DFT results

## GaN, nearest-neighbor Ca_{Ga}–Zn_{Ga} pair, lowest-energy structure taken separately for each charge
HSE06 results
remark: not checked against measurements
formation energy change ΔE_form at the VBM for defect charge -1 and a -1.5% hydrostatic change in cell volume: 238 meV
formation energy change ΔE_form at the VBM for defect charge -1 and a +1.5% hydrostatic change in cell volume: -236 meV
formation enthalpy change of the defect in charge state -1 with -2% equibiaxial strain in the (001) plane, Fermi energy at the valence-band edge: 494 meV
formation enthalpy change of the defect in charge state -1 with +2% equibiaxial strain in the (001) plane, Fermi energy at the valence-band edge: -696 meV
E_form(ε = -1%) − E_form(ε = 0), uniaxial σ ∥ [100], q = -1, EF = EV, lowest-energy orientation: 47 meV
E_form(ε = +1%) − E_form(ε = 0), uniaxial σ ∥ [100], q = -1, EF = EV, lowest-energy orientation: -132 meV